Computed values

r²SCAN+rVV10 predicts that Heusler Co2FeGe [Fm-3m] has a V/N of 11.5 Å³/atom.
DFT-r2SCAN predicts that monoclinic Ba3MoO6 [P21/c] has a calculated density of 5.94 g/cm3, a decomposition energy (negative if stable) of 23 meV atom⁻¹ and an energy of cohesion of 5.67 eV/atom.